Calculated properties

r2SCAN+rVV10 gives MoP2(010) (Cmc2_1) on ScTaO4(010) (P2/c), lattice match 2 (remark: this method failed a lab check: work of separation) a separation work of 0.426 J m-2.
r2SCAN+rVV10 predicts that Sr3P2O8(0001) (R-3m) on SnS2(0001) (P-3m1) has a separation work of 0.292 J m-2, a d_min (film–substrate) of 3.15 Å and an interface dipole of -0.827 eV.
r2SCAN+rVV10 gives F-43m InSb(110) on Fm-3m CdF2(110) a separation work of 0.720 J m-2, a d_min (film–substrate) of 2.12 Å and an interface dipole of 0.615 eV.
r2SCAN+rVV10 gives PtSi(100) (Pnma) on TiAlN2(001) (P4/mmm) [rock salt (100)] a separation work of 2.69 J m-2, a d_min (film–substrate) of 1.89 Å and a contact potential difference Φ(PtSi) − Φ(TiAlN2) of 3.47 eV.
r2SCAN+rVV10 predicts that TeO2(110) (P4_12_12) on YF3(101) (Pnma) has a separation work of 0.502 J m-2, a d_min (film–substrate) of 2.28 Å and an interface dipole of -0.497 eV.
r2SCAN+rVV10 predicts that HfS2(0001) (P-3m1) on Ge2As2Te5(0001) (P-3m1) has a separation work of 0.272 J m-2, a d_min (film–substrate) of 3.57 Å and an interface dipole of 0.711 eV.
r2SCAN+rVV10 predicts that WC(10-10) (P-6m2) on Cs2ZrCl6(100) (Fm-3m) (remark: this method failed a lab check: work of separation) has a separation work of 0.193 J m-2.
r2SCAN+rVV10 predicts that CaZn2As2(10-11) (P-3m1) on HfO2(10-1) (P2_1/c) has a separation work of 1.11 J m-2, a d_min (film–substrate) of 1.97 Å and an interface dipole of 0.487 eV.